Computed values

Q: What does harmonic transition-state theory on r2SCAN+rVV10//rev-vdW-DF2 give for the reaction HCO* → CH* + O* on Mo(110) precovered with 10.7 O per nm² (1.12 nm² cell) (remark: the same calculation in rev-vdW-DF2 missed its lab check on clean surfaces' barriers; the layer has a lower arrangement that the search missed; the barrier may be far too high, as the path may not begin at the reactant's lowest pose)?
A: The log10 k_fwd (s⁻¹) at 200 °C is -2.0, the log10 k_fwd (s⁻¹) at 300 °C is 0.6, the log10 k_fwd (s⁻¹) at 400 °C is 2.4 and the 300 °C reverse rate constant per site at unit coverages, log10(k/s⁻¹) is -11.9.